According to r2SCAN meta-GGA, FeCoIr2 [I-4m2] has an abs(m<sub>spin</sub>) on Fe (SOC) of 3.01 μB, an abs(m<sub>spin</sub>) on Co (SOC) of 1.76 μB and a total m<sub>s</sub> (with SOC) of 4.70 μB per formula unit.
According to r2SCAN meta-GGA, Y3NiSi3 [Imm2] has a spontaneous magnetization of 0.065 T and a spin polarisation at the Fermi level of 20 %.
At the r2SCAN meta-GGA level, rhombohedral Sc<sub>4</sub>Rh<sub>2</sub>CuAg [No. 166] shows a principal EFG component V<sub>zz</sub> at the Rh site of -0.38 ×10²¹ V/m², an electric field gradient asymmetry η at the rhodium nucleus of 0.00, a principal EFG component V<sub>zz</sub> at the Cu site of 0.44 ×10²¹ V/m², an electric field gradient asymmetry η at the copper nucleus of 0.00, an absolute value of the nuclear quadrupole coupling constant of copper of 2.36 MHz and a highest zero-field quadrupole resonance frequency of the Cu nuclei of 1.18 MHz.
At the r2SCAN+rVV10 level, triclinic Rb<sub>4</sub>PdP<sub>2</sub>Se<sub>8</sub> [No. 2] shows an electron effective mass m<sub>n</sub>* (density of states) of 2.1 mₑ, an effective conduction band density of states (300 K) of 7.4e+19 cm^-3, a gap to the next-higher conduction band of 0.63 eV, a m<sub>h</sub>* of 2.5 mₑ, a hole density-of-states effective mass of 4.1 mₑ and a VB effective density of states at 300 K of 2.1e+20 cm^-3.
At the r2SCAN meta-GGA level, A15 V<sub>3</sub>Ga shows a bare Drude plasma energy of 2.33 eV, a lowest volume plasmon energy E<sub>p</sub> of 19.09 eV, an α<sub>s</sub> (opaque sample) of 41 %, a visible light transmission (VLT) through a 10 nm film of 15 % and a mean interband ε″ (800–2500 nm) of 44.
According to r2SCAN meta-GGA, orthorhombic YScCu<sub>3</sub> [No. 63] (remark: metallic, and in good metals electrons carry most of the heat) has a bulk/shear modulus ratio of 4.12, a longitudinal speed of sound of 4.41 km s⁻¹, a shear sound velocity of 1.89 km s⁻¹, an average sound velocity of 2.13 km s⁻¹, a T<sub>D</sub> of 243 K and an amorphous limit of the lattice thermal conductivity of 0.66 W m⁻¹ K⁻¹.
At the r2SCAN meta-GGA level, orthorhombic Ti<sub>5</sub>CoPd<sub>4</sub> [No. 25] shows a 11 component of the elastic stiffness tensor in Voigt notation of 224 GPa, a 12 component of the elastic stiffness tensor in Voigt notation of 87.6 GPa, a 13 component of the elastic stiffness tensor in Voigt notation of 148 GPa, a 22 component of the elastic stiffness tensor in Voigt notation of 230 GPa, a 23 component of the elastic stiffness tensor in Voigt notation of 144 GPa and a 33 component of the elastic stiffness tensor in Voigt notation of 225 GPa.
At the r2SCAN meta-GGA level, hexagonal Y<sub>3</sub>Mg<sub>3</sub>Pd<sub>2</sub>Zn [No. 189] shows a spectral extent of optical hyperbolicity of 0.00 eV and a mean interband ε″ (800–2500 nm) of 40.
According to r2SCAN meta-GGA, AlGeF5 [Immm] has a calculated density of 3.47 g/cm^3.
At the r2SCAN meta-GGA level, LuTiSi [P4/nmm] shows a 11 component of the elastic stiffness tensor in Voigt notation of 153 GPa, a 12 component of the elastic stiffness tensor in Voigt notation of 92.4 GPa, a 13 component of the elastic stiffness tensor in Voigt notation of 55.3 GPa, a 33 component of the elastic stiffness tensor in Voigt notation of 204 GPa, a 44 component of the elastic stiffness tensor in Voigt notation of 68.8 GPa and a 66 component of the elastic stiffness tensor in Voigt notation of 105 GPa.
According to r2SCAN meta-GGA, hexagonal SnNb<sub>3</sub>S<sub>6</sub> [No. 193] has a principal EFG component V<sub>zz</sub> at the Sn site of -1.76 ×10²¹ V/m², an electric field gradient asymmetry η at the tin nucleus of 0.00, a principal EFG component V<sub>zz</sub> at the S site of 2.91 ×10²¹ V/m², an electric field gradient asymmetry η at the sulfur nucleus of 0.66, an absolute value of the nuclear quadrupole coupling constant of sulfur of 4.88 MHz and a highest zero-field quadrupole resonance frequency of the S nuclei of 2.61 MHz.
According to r2SCAN meta-GGA, orthorhombic Cu<sub>3</sub>Zn<sub>2</sub>Al<sub>8</sub> [No. 65] has an average volume of copper atoms by Bader partitioning of 22.0 Å³, an average volume of zinc atoms by Bader partitioning of 26.3 Å³ and an average volume of aluminum atoms by Bader partitioning of 10.5 Å³.